DFT results

formula; symmetry; functional; result; experiment
Ba2MgUO6; Fm-3m; r²SCAN; formation energy per atom -3.31 eV per atom; formation enthalpy -3245.9 kJ/mol (298.15 K)
Bi₂ClS₄Sc; C2/m; HSE; calculated bandgap energy 2.52 eV; -